Calculated properties

InSbS3 (Cmc21), on the lattice of InSbSe3 / MGGAC / calculated VBM–CBM gap 1.2 eV